1. (101) face of α-cristobalite (SiO2) bearing 4.9 single silanols (≡Si–OH) per square nanometre, reaction O-SiH2Me* + H2O → O-SiHMe(OH)* + H2 (co-reactant's ligand exchange; following O-H* + SiH3Me → O-SiH2Me* + H2; the grafted Si is bonded to one O of the surface), 1.63 nm² cell: r2SCAN+rVV10 ΔZPE‡ relative to the adsorbed pre-reaction complex -0.09 eV, zero-point vibrational energy (ZPVE) correction to the transition state energy with respect to the isolated reactants 0.01 eV, zero-point correction to the adsorption energy of the unreacted molecule 0.10 eV, zero-point energy correction to the reaction energy (separated reactants to separated products) -0.10 eV